Simulation summary

crystal  symmetry  functional  remark  BaPb₂–CaPb₂ mixing energy (Pnma endmembers as reference) [meV atom⁻¹]
ordered Ba₀.₈₇₅Ca₀.₁₂₅Pb₂  Pm  r2SCAN  -  1.181
ordered Ba₀.₅Ca₀.₅Pb₂  Pnma  MS-PBEl  doubtful: it includes the strain energy of another functional's geometry  21.59